At the ωB97M-V//ωB97X-D3(BJ) level, gaseous Fe(OAc)3⁺ (triplet, cation of: tris(acetato)iron) shows an electronic energy of the septet relative to the triplet of 0.31 eV.